r2SCAN meta-GGA gives Bi2Ni (space group C2/m) (r2SCAN-relaxed structure, b < c < a) a resistivity-mean free path product ρλ in the constant-λ approximation (from the orientationally averaged conductivity) of 17.5 ×10⁻¹⁶ Ω m².

optB88-vdW//rev-vdW-DF2 predicts that SiH/Ni(111) (surface cell area 0.85 nm²) (remark: not checked against measurements; at best metastable in rev-vdW-DF2; lies above a mixture of thinner and denser layers in rev-vdW-DF2) has an average formation energy per adsorbate with respect to SiH4 and H2 gases, 16.5 adsorbates/nm² of -0.24 eV.